Simulation summary

[r2SCAN] Rb4CeO4 [P-1]: E_f = -2.07 eV per atom
[r2SCAN] LaIrPH [P4/nmm]: E_f = -1.05 eV per atom